| Compound | Symmetry | Case | experiment | Theory | Remark | Computed band gap [eV] |
|---|---|---|---|---|---|---|
| HfNiGa | P-62m | +3% uniaxial strain along [0001] | - | WC | - | 0.00 |
| ilmenite CdSnO3 | - | R-3 order with 25% unlike pairs | CdSnO3 (ilmenite, R-3): band gap 3.07 eV | PBEsol | - | 1.08 |
| Hf2NbTe6 | P-31m | P-31m order with 33% unlike pairs | - | HSE06+D3(BJ) | - | 0.00 |
| LaFCl2 | R3m | at 4 GPa | - | rev-vdW-DF2 | doubtful: two programs disagree under rev-vdW-DF2 | 3.99 |
| PbTe | P6_3/mmc | +2% uniaxial strain along [0001] | unstrained PbTe (phase not stated): band gap 0.29 eV (298 K, direct, at L, optical absorption) | WC | - | 0.00 |
| Pt3Co2 | Cmmm | - | - | BEEF-vdW | - | 0.00 |
| HfTaNb2S8 | C2/m | +1% biaxial strain in the (100) plane | - | HSE06+D3(BJ) | - | 0.00 |
| Cd3Mg2Se4Te | R3m | - | - | optB88-vdW | - | 0.24 |
| SrMoO3 | Imma | +4.5% shear strain between [100] and [001] | - | PBEsol+DMFT | - | 0.00 |
| C2H5Cl | P2_1/c | at 2 GPa | - | HSE06+D3(BJ) | - | 7.23 |
| Sc3Cu2Cd | P4/mmm | - | - | r2SCAN+SOC | - | 0.00 |
| C2H7ClN4O4S | P-1 | - | - | HSE06+D3 | - | 4.57 |
| Au3AgIn3Sb2 | I-4m2 | -1% biaxial strain in the (110) plane | - | HSE06 | - | 0.00 |
| A15 V3Pd | - | - | band gap 0 eV (A15, a metal, no gap) | r2SCAN | - | 0.00 |
| TeS2 | P6_3/mmc | - | - | HSE06+D3(BJ) | - | 0.60 |
| Ga2Si2O7 | C2/m | -2.4% uniaxial strain along [001] | - | r2SCAN | - | 4.45 |